DFT results

Q: What does Meep, on r2SCAN+rVV10 give for Cu3GeS4 (I-42m)?
A: The polarization extinction ratio (PER) of the wire grid at 193 nm is 32.2 dB and the wire grid polarizer transmission (193 nm) is 27 %.

Q: What does Meep, on r2SCAN with the gap of HSE06 give for Mg19Zn8N18 (I4/mmm, #139) (gap: HSE06, wavelength: 193, period: 100, width: 30, height: 180)?
A: The polarization extinction ratio (PER) of the wire grid at 193 nm is 52.1 dB and the wire grid polarizer transmission (193 nm) is 22 %.

Q: What does Meep, on r2SCAN+U with the gap of HSE06 give for Cu2WO4 (I41/amd)?
A: The polarization extinction ratio (PER) of the wire grid at 193 nm is 21.8 dB and the wire grid polarizer transmission (193 nm) is 35 %.

Task: estimate the Meep, on r2SCAN with the gap of HSE06 result for CaHfGe2S6 (R3, #146).
Answer: polarization extinction ratio (PER) of the wire grid at 193 nm 37.3 dB and wire grid polarizer transmission (193 nm) 21 %

Q: What does Meep, on r2SCAN with the gap of HSE06 give for LuBiCl6 (R3, #146)?
A: The polarization extinction ratio (PER) of the wire grid at 193 nm is 52.0 dB and the wire grid polarizer transmission (193 nm) is 28 %.

Q: What does Meep, on r2SCAN give for Y2AsBr2 (R-3m, #166)?
A: The polarization extinction ratio (PER) of the wire grid at 193 nm is 39.9 dB and the wire grid polarizer transmission (193 nm) is 26 %.

Q: What does Meep, on r2SCAN with the gap of HSE06 give for GaNbO4 (I41md)?
A: The polarization extinction ratio (PER) of the wire grid at 193 nm is 32.8 dB and the wire grid polarizer transmission (193 nm) is 26 %.

Task: estimate the Meep, on r2SCAN result for As3Se2 (R-3m).
Answer: polarization extinction ratio (PER) of the wire grid at 193 nm 8.5 dB and wire grid polarizer transmission (193 nm) 26 %

Q: What does Meep, on r2SCAN with the gap of HSE06 give for CaZn2OS2 (P3m1, #156)?
A: The polarization extinction ratio (PER) of the wire grid at 193 nm is 36.4 dB and the wire grid polarizer transmission (193 nm) is 15 %.

Q: What does Meep, on r2SCAN+rVV10 with the gap of HSE06 give for La16As2O16Te3Se2 (Immm, #71)?
A: The polarization extinction ratio (PER) of the wire grid at 193 nm is 53.3 dB and the wire grid polarizer transmission (193 nm) is 28 %.

Q: What does Meep, on r2SCAN+rVV10 with the gap of HSE06 give for Cs2In2TeS3 (Cm)?
A: The polarization extinction ratio (PER) of the wire grid at 193 nm is 31.2 dB and the wire grid polarizer transmission (193 nm) is 27 %.

Q: What does Meep, on r2SCAN with the gap of HSE06 give for brannerite-type ZnV2O6 (gap: HSE06, wavelength: 193, period: 100, width: 30, height: 150)?
A: The polarization extinction ratio (PER) of the wire grid at 193 nm is 35.6 dB and the wire grid polarizer transmission (193 nm) is 28 %.

Q: What does Meep, on r2SCAN with the gap of HSE06 give for chalcopyrite CuAlS2 (gap: HSE06, wavelength: 193, period: 100, width: 30, height: 150)?
A: The polarization extinction ratio (PER) of the wire grid at 193 nm is 39.2 dB and the wire grid polarizer transmission (193 nm) is 27 %.

Task: estimate the Meep, on r2SCAN result for Ca2PdSi (P21/m, #11).
Answer: polarization extinction ratio (PER) of the wire grid at 193 nm 9.1 dB and wire grid polarizer transmission (193 nm) 22 %

Task: estimate the Meep, on r2SCAN with the gap of HSE06 result for Rb3Y2ScSe3S3 (C2/m, #12).
Answer: polarization extinction ratio (PER) of the wire grid at 193 nm 45.1 dB and wire grid polarizer transmission (193 nm) 27 %

Task: estimate the Meep, on r2SCAN with the gap of HSE06 result for Y3InRh4O12 (R3).
Answer: polarization extinction ratio (PER) of the wire grid at 193 nm 45.1 dB and wire grid polarizer transmission (193 nm) 27 %